Calculated properties

1. Si dangling bond (three O back bonds) near the interface of SiO2 with the polar faces of 4H-SiC, 4.6 Å into the amorphous SiO2 from interface 1, the Si face, (0001), of 4H-SiC against SiO2, total charge 0, reaction: Si-H + HCl → Si-Cl + H2: r2SCAN+rVV10 + transition-state theory with a kT/h prefactor (remark: one path at one site in one model; not checked against measurements) log10 of the zero-point-corrected forward rate per second (at 125 °C) -5.5, log10 of the zero-point-corrected forward rate per second (at 400 °C) 2.3